First-principles data

cubic hafnium oxysulfide (P2₁3), Nb_{Hf} defect by r2SCAN with HSE06 band edges → emission FWHM at 300 K for hole capture in charge state 0 0.44 eV
monoclinic K₂ThSeS₂ (C2/m), V_{Se} defect by r2SCAN+rVV10 with HSE06 band edges (remark: further charges may be stable) → emission FWHM at 300 K for hole capture in charge state +1 0.47 eV
yttrium aluminium monoclinic (Y₄Al₂O₉), V_{Y} defect, atomic position 4e: 0.34, 0.13, 0.94 by r2SCAN with HSE06 band edges (remark: further charges may be stable) → spectral width of the emission at T = 300 K (e⁻ capture, initial q = -2) 0.70 eV
tetragonal lithium metaborate (I4̄2d), V_{O} defect by r2SCAN with HSE06 band edges (remark: further charges may be stable) → spectral width of the emission at T = 300 K (e⁻ capture, initial q = +2) 1.03 eV
tetragonal Ba₁₃Sn₈Si₆As₂₂ (I4̄2m), V_{Sn} defect by r2SCAN+rVV10 with HSE06 band edges → spectral width of the emission at T = 300 K (e⁻ capture, initial q = -1) 0.22 eV
monoclinic yttrium oxide fluoride (P2₁/c), O_{F} defect by r2SCAN with HSE06 band edges → spectral width of the emission at T = 300 K (e⁻ capture, initial q = 0) 0.71 eV
monoclinic ditantalum pentoxide (Cm), N_{O} defect, 2a (0.32, 0, 0.16) by r2SCAN with HSE06 band edges (remark: further charges may be stable) → spectral width of the emission at T = 300 K (e⁻ capture, initial q = 0) 0.67 eV
rhombohedral RbSmO₂ (R3̄m), Oᵢ defect by r2SCAN with HSE06 band edges → emission FWHM at 300 K for hole capture in charge state -2 0.65 eV